{"compound": "Ag2HfF6", "space_group": "P-62m", "system": "tantalum atom occupying a hafnium lattice site", "method": "r2SCAN with HSE06 band edges", "remark": "further charges may be stable", "zero phonon line (hole capture at charge 0) [eV]": 3.60, "relaxation energy (hole capture at charge 0) [eV]": 1.27, "mean phonon energy (hole capture at charge 0) [meV]": 47, "lower bound on the Huang Rhys factor (hole capture at charge 0)": 27.3, "classical barrier to nonradiative capture (hole capture at charge 0) [eV]": 1.06, "emission peak if radiative (hole capture at charge 0) [eV]": 2.33}